First-principles data

pyrite iron disulfide in Pa-3, No. 205, structure relaxed at the r²SCAN level; DD-RSH-CAM; computed minimum direct band gap: 2.64 eV
B1 lithium hydride, structure relaxed at the r²SCAN level; diffusion Monte Carlo; atomisation energy per atom: 2.46 eV/atom; vs measured: cohesive energy 467.56 kJ/mol (standard enthalpy of atomisation at 298 K)